Simulation summary

a bilayer of ZrSSe (Se-Zr-S from the bottom) on GaSe midway between AbbA BcA and AbbA CaB stacking, sites lettered from the bottom, anions in capitals, strained to a common lattice; LDA (remark: not checked against measurements); total-energy difference E_tot − E_tot(AbbA BcA): 25.03 meV per unit cell; vdW gap d_vdW (atomic plane to atomic plane): 3.105 Å; potential step (top vacuum minus bottom vacuum): -44.7 mV
parallel bilayer of CdI2-type ZnCl2 on GaS midway between AbbA BcA and AbbA CaB stacking, stacking order: bottom → top, anions: uppercase, in-plane lattices: strained to match; optB86b-vdW (remark: not checked against measurements); total-energy difference E_tot − E_tot(AbbA BcA): 11.43 meV per unit cell; vdW gap d_vdW (atomic plane to atomic plane): 3.217 Å; potential step (top vacuum minus bottom vacuum): 71.9 mV